First-principles data

Crystal & Theory & Remark & Segregation energy from the same defect in bulk IrAl (negative if bound) [eV] \\
\hline
diffusion of the pair of substitutional Mg and a vacancy on Al sites along the Σ3 (111)[1-10] symmetric tilt grain boundary in CsCl-type IrAl & DFT (PBEsol) & not checked against measurements & 1.55 \\